Computed values

| crystal | space group | system | functional | remark | result |
|---|---|---|---|---|---|
| ordered Hg0.5Zn0.5Se0.5S0.5 | R3m | (11-20) face | DFT (r2SCAN) | on (11−20), nearest to Hg and S | energy barrier for dissociating gaseous H2 on the surface (r²SCAN) 0.967 eV; r2SCAN energy of H2 fragments coadsorbed on neighboring sites 0.23 eV; energy of the H2 dissociation transition state with the r2SCAN functional 0.97 eV |
| Hf2NbAl | Cmcm | - | DFT (r2SCAN) | - | magnetization M 0.00 μ_B/atom |